Calculated properties

## CuZnS2 in P3m1, Sb_Cu defect, +2% (0001) epitaxial strain, dopant fraction 1/9
r2SCAN+SOC results
remark: doubtful: it includes the strain energy of another functional's geometry
substitution energy: -0.37 eV

## Rb4TiSe4 in P-43m, Rb_i (q = 0) defect, 36-atom supercell
PBEsol results
computed maximum bandgap in the neighbourhood of the Fermi energy: 2.251 eV
computed energy gap between occupied and unoccupied states: 0.000 eV

## In, film with its surfaces parallel to the (100) planes, roughly 8 angstroms thick
PBEsol results
vacuum work function: 3.94 eV

## Cs2TiPCl in P-6m2, Se substituting for P, 1 in 7
r2SCAN results
D(E) averaged from about 0.4 eV below to about 0.4 eV above E_F: 0.502 states/eV per atom
degree of spin polarisation around E_F: 73.51 %
cell spin magnetic moment: 14.14 μB
max. atomic spin moment m_s: 1.511 μB

## CsCl in Pm-3m, (110) surface plane, 8.4 Å thick
r2SCAN results
remark: doubtful: it includes the strain energy of another functional's geometry
surface energy per unit area: 0.17 J m⁻²

## ordered ZnSe0.5Te0.5 in R3m, (11-20) surface plane, 4.1 Å thick
PBEsol results
computed energy band gap: 2.40 eV
experimental value: bulk ZnSe0.5Te0.5 (alloy, F-43m): band gap = 2.12 eV

## alpha-SrSi2, Al_Si defect, 1 of 16 replaced
r2SCAN results
lattice constant a: 6.564 Å
mean dopant–neighbour distance over the 3 closest atoms: 2.457 Å
relative variation of the volume per atom: 0.912 %

## ordered Ga0.5Al0.5N in Cm, (010) surface plane, 4.8 Å thick
PBE+D3 results
electron affinity χ: 3.79 eV

## Ba3N in P-31m, Vac_Ba (q = 0) defect, 24-atom supercell
PBE results
D(E) averaged from about 0.4 eV below to about 0.4 eV above E_F: 0.825 states/eV per atom

## Mg2CaCl6, sheet
PBE results
electron affinity χ: 2.80 eV

## Ga2AlInAs2BiSb in Pm, Li_i (q = 0) defect, 32-atom supercell, elemental reference states
SevenNet-l3i5 (machine-learned potential) results
ΔE_f: -0.53 eV

## SiSSe in P3m1, 2D form, 4-layer-thick film
CHGNet 0.3.0+D3(BJ) (machine-learned potential) results
cleavage energy E_cl: 0.41 J m⁻²

## CdAl2SnSb4 in Cm, (010) surface plane, 9.0 Å thick
vdW-DF results
electron affinity χ: 4.25 eV

## NbMoSe2Te2 in P-6m2, In_Mo defect, 1 of 4 replaced
MACE-MPA-0 (machine-learned potential) results
remark: doubtful: it includes the strain energy of another functional's geometry
substitution energy: 2.72 eV

## GeSi5 in I-4m2, (100) surface, 3.9 Å film, hydrogen-capped
PBE results
film thickness t between the outermost non-hydrogen atom centers: 1.951 Å
minimum pair distance r_min (H atoms omitted): 2.352 Å

## HfTiN2 in Pmmn
PBEsol results
cell volume per atom: 10.4 Å³ per atom